Calculated properties

With ωB97X-D3(BJ), we obtain for gaseous MoO2(OH)2⁻ (doublet, anion of: dihydroxodioxomolybdenum) a center-to-ligand d_min(Mo–O) of 1.718 Å, a max. central atom-ligand distance d(Mo-O) of 1.987 Å, a smallest angle between two Mo–O bonds at the same Mo atom of 84 deg and a largest oxygen–molybdenum–oxygen bond angle of 116 deg. Calculations on bond scission in CH3N* yielding CH2N* + H* on hexagonal MoSi2(10-11) terminated by Si atoms with harmonic transition-state theory on RPBE//rev-vdW-DF2 yield a decadic logarithm of the forward rate coefficient in s⁻¹ at 200 °C of 4.3, a decadic logarithm of the forward rate coefficient in s⁻¹ at 300 °C of 5.8, a decadic logarithm of the forward rate coefficient in s⁻¹ at 400 °C of 6.8 and a log10 of the reverse rate constant in s⁻¹ at 300 °C, per site at unit coverages of 10.0. With ωB97M-V/SMD//B3LYP-D4 with 12 explicit outer waters, we obtain for [Hg(C2H5NO2)(OH)(H2O)]+ in water (seesaw, singlet, ligand bound by 1 amine N and 1 carboxyl O, protonated at carboxyl O; ligand, in any protonation state: glycinate) a net IAO charge on the outer-sphere waters of 0.14 e. Calculations on the gas-phase dissociation BuPO3H2 → CH3CH2CH2CH2PO2OH + H (parent molecule: butylphosphonic acid) with PBE0-D3(BJ)//ωB97X-D3(BJ) (remark: not checked against measurements) yield a bond dissociation energy at 0 K of 4.59 eV. Calculations on the reaction Ge2H6(g) → GeH3* + GeH3* (dissociative adsorption; GeH3 goes to the Si atom and GeH3 to the C atom) at the two atoms of one dimer (bare Si and bare C) on otherwise H-saturated Si(001)(2×1) (surface supercell of 2.36 nm²) with r²SCAN+rVV10 (remark: other bonds change too; the product isn't quite the equation's) yield a ZPE(product) − ZPE(separated reactants) of 0.00 eV. Calculations on the asymmetric 52.2° grain boundary (3 -4 0)/(2 -11 10) (Σ75) in CsCl-type OsAl with PBEsol + Landauer transport (remark: the same calculation in r2SCAN missed its lab check on pure metals' clean boundaries; may not be converged) yield an area-specific resistance of 1.24 fΩ m², a 1 − T̄ for electrons incident from the (3 -4 0) grain (T̄ = mean transmission probability) of 62.9 %, a 1 − T̄ for electrons incident from the (2 -11 10) grain (T̄ = mean transmission probability) of 63.2 % and a ballistic Landauer conductance per unit area of 0.5072 ×10¹⁵ S/m². Calculations on a free-standing (011) film of 5 cation layers cut from polar orthorhombic (Pca21) HfO2 (polar axis c, bare) with r²SCAN on r²SCAN+rVV10 geometries (remark: not checked against measurements) yield a bulk energy of the parent phase with respect to monoclinic P21/c bulk of 61.7 meV per cation and a vacuum level difference between the polar faces (positive minus negative) of -1.55 eV. Calculations on interstitial H in amorphous Ga-Zn oxide (Ga:Zn = 5:1) (mean over sites) with r²SCAN + transition-state theory (remark: a learned potential made the glass; not checked against measurements) yield a log10(k/s⁻¹) for the lowest-barrier M–H → hydroxyl conversion at 100 °C, q = -1 of -2.3, a log10(k/s⁻¹) for the lowest-barrier M–H → hydroxyl conversion at 250 °C, q = -1 of 2.1 and a log10(k/s⁻¹) for the lowest-barrier M–H → hydroxyl conversion at 400 °C, q = -1 of 4.6.